Within PBE, a sheet of BiVBr6 (+3% uniaxial strain along a shortest lattice vector) is found to have a mean nearest-neighbor separation of 2.602 Å, a geometric thickness (center to center of the outermost atoms) of 3.045 Å, a minimum first-shell coordination distance d_min of Bi of 2.872 Å, a first-shell Bi bond distance (max.) of 2.903 Å and an in-plane lateral strain of -1.453 %.

Within r2SCAN, Sn4SSe3 (space group P4/mmm) (on the lattice of Ge4SSe3) is found to have a mean nearest-neighbor separation of 2.759 Å and an average nearest-neighbor distance at the 6-coordinate Sn site of 2.781 Å.

Within PBE, a two-dimensional crystal of MoS4Sn is found to have a mean nearest-neighbor separation of 2.452 Å, a geometric thickness (center to center of the outermost atoms) of 2.863 Å, an a of 3.474 Å, a b of 6.507 Å and an average nearest-neighbor distance at the 6-coordinate Mo site of 2.437 Å.

Within PBE+D3(BJ), LiGaNCl (space group R3m) (on the lattice of LiInNCl) is found to have a mean nearest-neighbor separation of 2.142 Å and an average nearest-neighbor distance at the 3-coordinate Ga site of 2.025 Å.

Within PBEsol, Ru3TaTi2 (space group Cmmm, orthorhombic) (+2.25% shear strain between [001] and [100]) is found to have a mean nearest-neighbor separation of 2.637 Å, a minimum first-shell coordination distance d_min of Ru of 2.621 Å and a first-shell Ru bond distance (max.) of 2.702 Å.

Within PBEsol, CaInP2Rb (space group P-4m2, tetragonal) (+2.4% biaxial strain in the (001) plane, other dimensions held) is found to have a mean nearest-neighbor separation of 2.890 Å, a minimum first-shell coordination distance d_min of P of 2.754 Å and a first-shell P bond distance (max.) of 2.754 Å.

Si6TiWZr (space group P2, monoclinic) (+1.5% biaxial strain in the (001) plane, other dimensions held) was studied in r2SCAN, where its mean nearest-neighbor separation equals 2.583 Å, its minimum first-shell coordination distance d_min of W equals 2.597 Å and its first-shell W bond distance (max.) equals 2.823 Å.

ScIn3Al2N6 (space group Cm) (+3.6% shear strain between [100] and [010]) was studied in PBEsol, where its mean nearest-neighbor separation equals 1.983 Å, its minimum first-shell coordination distance d_min of In equals 2.099 Å and its first-shell In bond distance (max.) equals 2.191 Å.

A two-dimensional crystal of OSn (-0.8% biaxial strain in its plane) was studied in PBEsol, where its mean nearest-neighbor separation equals 2.133 Å, its geometric thickness (center to center of the outermost atoms) equals 2.691 Å and its minimum first-shell coordination distance d_min of Sn equals 2.133 Å.

Within r²SCAN+rVV10, Mo2SeTe7W2 (space group Pm, monoclinic) (+4.5% shear strain between [010] and [001]) is found to have a mean nearest-neighbor separation of 2.710 Å, a minimum first-shell coordination distance d_min of Se of 2.630 Å and a first-shell Se bond distance (max.) of 2.719 Å.

GeMoSi3Zr (space group Amm2, orthorhombic) (-2.25% uniaxial strain along [100], other dimensions held) was studied in PBEsol, where its mean nearest-neighbor separation equals 2.644 Å, its minimum first-shell coordination distance d_min of Mo equals 2.654 Å and its first-shell Mo bond distance (max.) equals 2.754 Å.

Within PBEsol, O2Ti-II (space group Pbcn, orthorhombic) (-1.5% uniaxial strain along [001], other dimensions held) is found to have a mean nearest-neighbor separation of 1.859 Å, a minimum first-shell coordination distance d_min of Ti of 1.859 Å and a first-shell Ti bond distance (max.) of 2.083 Å.